Pca2₁ ZrO<sub>2</sub> with 6.25% La on cation sites, compensated by vacancies on 1.56% of O sites, (111) epitaxial film, -3% biaxial strain, alloy modeled by one Zr<sub>30</sub>La<sub>2</sub>O<sub>63</sub> SQS | r2SCAN+rVV10 | average first-shell bond length of La 2.397 Å